Within HISS + one-dimensional multiphonon theory with HSE06 coupling, a complex of a sulfur atom occupying a carbon lattice site and a carbon vacancy defect in 4H-silicon carbide (hk configuration on C sites, total magnetic moment 1 μ_B for q = +3 and 0 μ_B for q = +2) (remark: the pair isn't bound at some charges; the repulsion is overstated; such values missed their lab check badly, and real capture can be far faster) is found to have a direct multiphonon capture cross-section at 300 K (hole capture at charge +2) of 1.8e-19 cm².